Simulation summary

| formula | space group | case | lab value | theory | computed smallest direct gap [eV] |
|---|---|---|---|---|---|
| Ag5PS4Cl2 | Amm2 | +0.8% biaxial strain in the (010) plane | - | HSE06@PBE | 2.820 |
| NaTaO3 (sodium tantalate) | R-3 | - | NaTaO3 (orthorhombic perovskite, Pnma): band gap = 4.0 eV | GLLB-SC | 7.396 |